Calculated properties

* monoclinic HfO2, calcium substitutional on hafnium (Ca(Hf)), q = -1, S = 1/2, approximately C1 symmetry: r2SCAN on HSE06 geometries (remark: this charge is never the stable one) integrated spin density summed over all Ca sites 0.00 electrons, integrated spin density summed over all Hf sites -0.04 electrons, integrated spin density summed over all O sites 1.04 electrons